DFT results

MS-B86bl gives the point defect Vac(Sn)⁰ in tetragonal RuZnSn₄ intermetallic (I4/mcm, #140) (24-site supercell) a near-Fermi-level density of states (DOS, window half-width ≈ 0.4 eV) of 0.298 states/eV per atom.
BEEF-vdW gives a neutral Cu-on-Pd antisite in MgPd2Cu (P4/mmm) (32-atom cell) a near-Fermi-level density of states (DOS, window half-width ≈ 0.4 eV) of 0.264 states/eV per atom.
DFT (PBEsol) predicts that the point defect Vac(Ti)⁰ (13-fold site) in hexagonal titanium iridium germanide Ti₆IrGe₂ (P-62m, #189) (27-site supercell) has a near-Fermi-level density of states (DOS, window half-width ≈ 0.4 eV) of 1.082 states/eV per atom.
DFT-LDA predicts that D024 TiPd₃ (remark: doubtful: the average over energy may be far from the value at the Fermi level itself, and can even change the other way) has a near-Fermi-level density of states (DOS, window half-width ≈ 0.4 eV) of 0.501 states/eV per atom.
PBEsol+SOC gives TiAgAuGa (P4/nmm) a near-Fermi-level density of states (DOS, window half-width ≈ 0.4 eV) of 0.684 states/eV per atom, a maximum local spin moment of 0.681 μB and a maximum absolute m_orb over all atomic sites of 0.007 μB.
DFT (PBEsol) gives the point defect Hᵢ⁰ in tetragonal Sc₈Ta intermetallic (I4/mmm, #139) (27-site supercell) a near-Fermi-level density of states (DOS, window half-width ≈ 0.4 eV) of 1.431 states/eV per atom.
PBEsol+SOC predicts that a vanadium-for-Pd substitution in Cu3Au-type PdCu₃ (substituted fraction x = 1/8) has a near-Fermi-level density of states (DOS, window half-width ≈ 0.4 eV) of 0.470 states/eV per atom, a total spin moment per cell of 2.748 μB, a maximum local spin moment of 1.844 μB and a maximum absolute m_orb over all atomic sites of 0.007 μB.
DFT (PBEsol) predicts that orthorhombic copper tantalum niobium antimonide CuTaNbSb₃ (I2₁2₁2₁, #24) has a near-Fermi-level density of states (DOS, window half-width ≈ 0.4 eV) of 0.546 states/eV per atom and a CuNb₂Sb₃–CuTa₂Sb₃ mixing energy (P-4m2 endmembers as reference) of -1.226 meV per atom.
DFT (PBEsol) gives the point defect Mo(Al) in cubic PdAl₂ intermetallic (Fm-3m, #225) (substituted fraction x = 1/32) a near-Fermi-level density of states (DOS, window half-width ≈ 0.4 eV) of 0.402 states/eV per atom.
HISS gives a neutral Ti vacancy (next to 6 Al, 2 Cu and 4 Ti) in Ti6CuAl5 (Cmmm) (36-atom cell) a near-Fermi-level density of states (DOS, window half-width ≈ 0.4 eV) of 0.540 states/eV per atom.
mBEEF predicts that the point defect Ta(W)⁰ in orthorhombic hafnium tantalum tungsten silicide HfTaW₂Si₂ (Fmm2, #42) (36-site supercell) has a near-Fermi-level density of states (DOS, window half-width ≈ 0.4 eV) of 0.642 states/eV per atom.
DFT (PBEsol) gives the point defect Ti(Hf) (site 1 of 2) in rhombohedral hafnium molybdenum carbide Hf₄MoC₅ (R-3m, #166) (substituted fraction x = 1/16) (remark: doubtful: the cells may differ in a second way, such as a distortion that only some of them made, so their differences needn't come from the stated change) a near-Fermi-level density of states (DOS, window half-width ≈ 0.4 eV) of 0.236 states/eV per atom.
HSE06 hybrid DFT predicts that the point defect Mo(Nb) in hexagonal zirconium niobium aluminum carbide ZrNbAlC (P6₃mc, #186) (substituted fraction x = 1/8) has a near-Fermi-level density of states (DOS, window half-width ≈ 0.4 eV) of 0.283 states/eV per atom.
HSE12s gives the point defect Se(S) in rhombohedral Y₈CTe₃S₃ (R-3m, #166) (substituted fraction x = 1/6) a near-Fermi-level density of states (DOS, window half-width ≈ 0.4 eV) of 0.388 states/eV per atom.
MVS predicts that Hf3TiMo4N4 (I4mm) has a near-Fermi-level density of states (DOS, window half-width ≈ 0.4 eV) of 0.435 states/eV per atom.
DFT (PBEsol) gives the point defect Cl(Se) in cubic Ag₃AsSe₄ (P-43m, #215) (substituted fraction x = 1/16) a near-Fermi-level density of states (DOS, window half-width ≈ 0.4 eV) of 0.420 states/eV per atom.